Calculated properties

## ZrCo2Al (Pm-3m)
PBEsol results
compression modulus: 157 GPa

## Ru2CoAl2 (I4/mmm)
PET-OMat-S (machine-learned potential) results
compression modulus: 173 GPa

## FeCo2Pt5Ni2 (P2/m)
PBEsol results
compression modulus: 248 GPa

## B2 nickel monoaluminide
PBEsol results
compression modulus: 173 GPa
observed: bulk modulus 166 GPa